## amorphous InGaZnO<sub>4</sub> with a surface OH density of 6.9 nm⁻², reaction O-H* + AlMe2(OiPr) → O-AlMe(OiPr)* + CH4 (first ligand exchange), lateral cell size 1.16 nm²
r2SCAN+rVV10 results
remark: one patch of a glass that a learned potential made; the saddle covers only part of the step
saddle-point distance R(H···C) of the bond formed in the reaction: 1.24 Å
saddle-point distance R(Al···O) of the bond formed in the reaction: 3.10 Å
saddle-point distance R(O···H) of the bond broken in the reaction: 1.45 Å
saddle-point distance R(Al···C) of the bond broken in the reaction: 2.20 Å
transition-state ν<sub>imag</sub> (lower bound): 444 cm⁻¹

## a-Si<sub>3</sub>N<sub>4</sub> slab terminated by NH<sub>2</sub> (4.3 nm⁻²) and NH (4.3 nm⁻²), reaction N-H* + PH2(tBu) → N-PH2* + isobutane (PH2(tBu) = (tert-butyl)phosphine), slab cell with a surface area of 1.16 nm²
r2SCAN+rVV10 results
remark: one patch of a glass that a learned potential made; the slab has a lower form
H–C separation at the saddle point for the bond that forms: 1.77 Å
P–N separation at the saddle point for the bond that forms: 1.85 Å
N–H separation at the saddle point for the bond that breaks: 1.09 Å
P–C separation at the saddle point for the bond that breaks: 2.56 Å
lower bound on ν<sub>imag</sub> of the transition state: 413 cm⁻¹

## H-passivated Si(111) with a single H on every outermost Si atom, reaction Si-H* + AlMe2(OiPr) → Si-AlMe(OiPr)* + CH4 (ligand exchange on a hydrogen-ended surface), lateral cell size 1.15 nm²
r2SCAN+rVV10 results
saddle-point distance R(H···C) of the bond formed in the reaction: 1.57 Å
saddle-point distance R(Al···Si) of the bond formed in the reaction: 2.77 Å
saddle-point distance R(Si···H) of the bond broken in the reaction: 1.85 Å
saddle-point distance R(Al···C) of the bond broken in the reaction: 2.08 Å
transition-state ν<sub>imag</sub> (lower bound): 1117 cm⁻¹

## amorphous SiO2 with 4.1 OH per nm², carrying the product of O-H* + Ru(dmpd)2 → O-Ru(dmpd)* + Hdmpd, reaction Ru(dmpd)* + H2 → RuH* + Hdmpd, slab cell with a surface area of 1.45 nm²
r2SCAN+rVV10 results
remark: one patch of a glass that a learned potential made; the precursor's own reaction is doubtful; the slab has a lower form
H–C separation at the saddle point for the bond that forms: 1.70 Å
Ru–H separation at the saddle point for the bond that forms: 1.62 Å
H-H distance at the transition state, for a bond that the reaction breaks: 1.56 Å
smallest of the 5 scissile ruthenium–carbon bond distances at the transition state: 2.05 Å
longest ruthenium–carbon distance in the transition state among the 5 such bonds broken in the reaction: 2.28 Å
lower bound on ν<sub>imag</sub> of the transition state: 539 cm⁻¹

## hydroxylated monoclinic ZrO2(-111), with 4.5 bridging OH per nm², reaction O-H* + Ru(EtCp)2 → O-Ru(EtCp)* + EtCpH (Ru(EtCp)2 = bis(ethylcyclopentadienyl)ruthenium), 1.33 nm² cell
r2SCAN+rVV10 results
H–C separation at the saddle point for the bond that forms: 1.14 Å
Ru–O separation at the saddle point for the bond that forms: 2.92 Å
O–H separation at the saddle point for the bond that breaks: 1.77 Å
smallest of the 5 scissile ruthenium–carbon bond distances at the transition state: 2.19 Å
longest ruthenium–carbon distance in the transition state among the 5 such bonds broken in the reaction: 2.39 Å
lower bound on ν<sub>imag</sub> of the transition state: 166 cm⁻¹

## hydroxylated (0001) surface of α-Al<sub>2</sub>O<sub>3</sub> with a bridging OH density of 15.3 nm⁻², reaction O-H* + O-AlMeCl* → (O)2AlCl* + CH4 (later ligand exchange; following O-H* + AlMe2Cl → O-AlMeCl* + CH4; the grafted Al is bonded to one O and two OH of the surface), lateral cell area of 1.37 nm²
r2SCAN+rVV10 results
TS distance between the H and C atoms that become bonded: 1.43 Å
R(O-H) in the transition-state geometry, bond broken: 1.19 Å
R(Al-C) in the transition-state geometry, bond broken: 2.23 Å
lower bound on the magnitude of the imaginary frequency at the transition state: 1086 cm⁻¹

## hydroxylated rutile SnO<sub>2</sub>(110) with 4.7 terminal OH and 4.7 bridging OH per nm², reaction O-H* + O-GaMe2* → (O)2GaMe* + CH4 (later ligand exchange; following O-H* + GaMe3 → O-GaMe2* + CH4; the grafted Ga is bonded to one O and one OH of the surface), lateral cell area of 1.29 nm²
r2SCAN+rVV10 results
remark: other bonds change too; sensitive to the slab's thickness
TS distance between the H and C atoms that become bonded: 1.36 Å
R(O-H) in the transition-state geometry, bond broken: 1.32 Å
R(Ga-C) in the transition-state geometry, bond broken: 2.12 Å
lower bound on the magnitude of the imaginary frequency at the transition state: 1115 cm⁻¹

## hydroxylated wurtzite ZnO(0001), with 5.6 bridging OH per nm², reaction O-H* + O-ZnEt* → (O)2Zn* + C2H6 (later ligand exchange; following O-H* + ZnEt2 → O-ZnEt* + C2H6; the grafted Zn is bonded to one O and one OH of the surface), 1.08 nm² cell
r2SCAN+rVV10 results
remark: the polar slab has an unscreened field
TS distance between the H and C atoms that become bonded: 1.31 Å
TS distance between the Zn and O atoms that become bonded: 2.50 Å
R(O-H) in the transition-state geometry, bond broken: 1.37 Å
R(Zn-C) in the transition-state geometry, bond broken: 2.19 Å
lower bound on the magnitude of the imaginary frequency at the transition state: 1038 cm⁻¹

## NH<sub>2</sub>/H-terminated AlN(10-10), with one NH<sub>2</sub> per surface Al and one H per surface N, reaction N-H* + N-AlMe(OiPr)* → (N)2Al(OiPr)* + CH4 (later ligand exchange; following N-H* + AlMe2(OiPr) → N-AlMe(OiPr)* + CH4; the grafted Al is bonded to one N and one NH2 of the surface), lateral cell area of 0.93 nm²
r2SCAN+rVV10 results
TS distance between the H and C atoms that become bonded: 1.37 Å
TS distance between the Al and N atoms that become bonded: 2.00 Å
R(N-H) in the transition-state geometry, bond broken: 1.39 Å
R(Al-C) in the transition-state geometry, bond broken: 2.32 Å
lower bound on the magnitude of the imaginary frequency at the transition state: 1297 cm⁻¹

## Cu<sub>2</sub>O(100) model of the Cu native oxide, with 5.6 bridging OH sites per nm², reaction O-H* + RuCpEt(CO)2 → O-Ru(C5H5)(CO)2* + C2H6 (RuCpEt(CO)2 = dicarbonyl(cyclopentadienyl)(ethyl)ruthenium), slab cell with a surface area of 1.43 nm²
r2SCAN+rVV10 results
H–C separation at the saddle point for the bond that forms: 1.17 Å
Ru–O separation at the saddle point for the bond that forms: 3.14 Å
O–H separation at the saddle point for the bond that breaks: 1.79 Å
Ru–C separation at the saddle point for the bond that breaks: 2.58 Å
lower bound on ν<sub>imag</sub> of the transition state: 48 cm⁻¹

## 4H-polytype SiC(000-1) otherwise covered by H, reaction BH2* → BH* + H* (decomposition of an adsorbed fragment; the group's H moves to a surface C atom that is two bonds from its site) at two neighbouring top atoms (C-BH2 and bare C), lateral cell area of 0.98 nm²
r2SCAN+rVV10 results
TS distance between the H and C atoms that become bonded: 1.47 Å
R(B-H) in the transition-state geometry, bond broken: 1.56 Å
lower bound on the magnitude of the imaginary frequency at the transition state: 1629 cm⁻¹

## pristine Ru(0001) surface, reaction C5H5* + H* → CpH (ligand's removal by adsorbed hydrogen; following CpH → C5H5* + H*), lateral cell area of 1.01 nm²
r2SCAN+rVV10 results
TS distance between the H and C atoms that become bonded: 1.39 Å
TS bond length r(H–Ru), shortest of 3 bonds broken in the reaction: 1.72 Å
TS bond length r(H–Ru), longest of 3 bonds broken in the reaction: 3.31 Å
TS bond length r(C–Ru), shortest of 6 bonds broken in the reaction: 2.13 Å
TS bond length r(C–Ru), longest of 6 bonds broken in the reaction: 2.77 Å
lower bound on the magnitude of the imaginary frequency at the transition state: 716 cm⁻¹

## amorphous HfO<sub>2</sub> with 6.7 OH/nm², reaction O-H* + AlEt3 → O-AlEt2* + C2H6 (first ligand exchange), lateral cell area of 1.19 nm²
r2SCAN+rVV10 results
remark: one patch of a glass that a learned potential made
TS distance between the H and C atoms that become bonded: 1.43 Å
TS distance between the Al and O atoms that become bonded: 2.89 Å
R(O-H) in the transition-state geometry, bond broken: 1.21 Å
R(Al-C) in the transition-state geometry, bond broken: 2.15 Å
lower bound on the magnitude of the imaginary frequency at the transition state: 957 cm⁻¹

## otherwise clean GaP(001)-2×4 with mixed dimers, reaction PH3(g) + CH3* → PH2* + CH4(g) (exchange with a surface group; the molecule's H atom bonds to the surface group's C atom, and the rest of the molecule stays on the surface) at a surface Ga atom, a neighbouring P bears H, 2.36 nm² cell
r2SCAN+rVV10 results
TS distance between the H and C atoms that become bonded: 1.47 Å
R(P-H) in the transition-state geometry, bond broken: 1.76 Å
R(Ga-C) in the transition-state geometry, bond broken: 2.21 Å
lower bound on the magnitude of the imaginary frequency at the transition state: 1280 cm⁻¹

## hydroxylated β-Ga2O3(010), with 5.8 terminal OH and 5.8 bridging OH per nm², reaction O-H* + ZnMe2 → O-ZnMe* + CH4 (first ligand exchange), 1.37 nm² cell
r2SCAN+rVV10 results
TS distance between the H and C atoms that become bonded: 1.44 Å
TS distance between the Zn and O atoms that become bonded: 2.92 Å
R(O-H) in the transition-state geometry, bond broken: 1.21 Å
R(Zn-C) in the transition-state geometry, bond broken: 2.14 Å
lower bound on the magnitude of the imaginary frequency at the transition state: 954 cm⁻¹

## hydroxylated bixbyite In2O3(111), with 3.4 bridging OH per nm², reaction O-H* + O-ZnEt* → (O)2Zn* + C2H6 (later ligand exchange; following O-H* + ZnEt2 → O-ZnEt* + C2H6; the grafted Zn is bonded to one O and one OH of the surface), 1.78 nm² cell
r2SCAN+rVV10 results
remark: the saddle covers only part of the step
TS distance between the H and C atoms that become bonded: 1.27 Å
TS distance between the Zn and O atoms that become bonded: 2.95 Å
R(O-H) in the transition-state geometry, bond broken: 1.47 Å
R(Zn-C) in the transition-state geometry, bond broken: 2.11 Å
lower bound on the magnitude of the imaginary frequency at the transition state: 749 cm⁻¹